Calculated properties

Compound; Symmetry; System; Method; Remark; Result; experiment
KMnCl3; Pm-3m; at 4 GPa; DFT (r2SCAN); -; "hole mass (harmonic mean over directions) 1.131 m_e; largest spin moment on one atom 4.387 μB"; KMnCl3 (β, Pnma) at ambient pressure: ordered moment = 3.78 μB (for Mn, spiral magnetic structure)
Sr4ZnCdPb4O2S12; P-4; -; r2SCAN+rVV10; doubtful; hole mass (harmonic mean over directions) 0.452 m_e; -